PW91 gives a (111) slab of SrBi3 (about 12 Å thick, with Sn for the outermost Bi) (remark: doubtful) a density of states within about 0.2 eV of the Fermi energy of 0.694 states/eV per atom.

rev-vdW-DF2 predicts that neutral Se on the S site in ordered W0.5Mo0.5SSe (P-6m2) (24-atom cell, from the pure elements) has a formation energy of 0.58 eV.